{"compound": "hexagonal scandium gold germanide ScAuGe", "space_group": "P6₃mc", "method": "r2SCAN+rVV10", "plasmonic quality −ε1/ε2 at 1550 nm": 0.00, "reflectance at 1550 nm [%]": 50, "contrast of the reflectance between polarisations at 1550 nm [points]": 0}
{"compound": "rhombohedral zirconium monochloride (ZrCl)", "space_group": "R3̄m", "method": "r2SCAN+rVV10", "plasmonic quality −ε1/ε2 at 1550 nm": 0.00, "reflectance at 1550 nm [%]": 34, "contrast of the reflectance between polarisations at 1550 nm [points]": 5}